Simulation summary

2H-WTe2 [P63/mmc], Ru substituting for W, 12.5% Ru / GW (G0W0@HSE06) / computed largest energy gap near the Fermi level 0.727 eV / computed HOMO-LUMO gap 0.727 eV [observed: WTe2 (1T'): band gap 0.06 eV (monolayer, film, epitaxial, approximate, spin-orbit gap, STS and ARPES)]
Cu₄P₃Se₄ [P1̄, No. 2] / DFT-r2SCAN / computed largest energy gap near the Fermi level 1.068 eV / computed HOMO-LUMO gap 1.068 eV
cation-ordered rock-salt lithium orthoniobate, Au-for-Nb substitution, site fraction 1/4 / DFT (LDA) / computed largest energy gap near the Fermi level 2.159 eV / computed HOMO-LUMO gap 2.159 eV
ZrO2 [P42/nmc], Re substituting for Zr, 1 in 16 / DFT-r2SCAN / computed largest energy gap near the Fermi level 2.144 eV / computed HOMO-LUMO gap 0.556 eV [observed: undoped ZrO2 (tetragonal, P42/nmc): band gap 5.8 eV]
Ba3SiO5 [I4/mcm], Ti substituting for Ba (8-fold site), 1 in 12 / DFT (LDA) / computed largest energy gap near the Fermi level 2.535 eV / computed HOMO-LUMO gap 0.318 eV
HgZn₂SSe₂ [I4̄m2, No. 119], neutral Hg antisite on the Se site, 30-atom simulation cell / DFT-HSE06 / computed largest energy gap near the Fermi level 0.969 eV / computed HOMO-LUMO gap 0.969 eV
Na₂AgTlCl₆ [R3, No. 146] / DD-r²SCANH (remark: doubtful) / computed largest energy gap near the Fermi level 2.920 eV
stannite copper zinc germanium selenide [I4̄2m, No. 121], Ti-for-Ge substitution, site fraction 1/4 / DFT-HSE06 / computed largest energy gap near the Fermi level 1.147 eV / computed HOMO-LUMO gap 1.147 eV [observed: undoped Cu2ZnGeSe4 (phase not stated): band gap 1.57 eV (300 K, direct, average or recommended value)]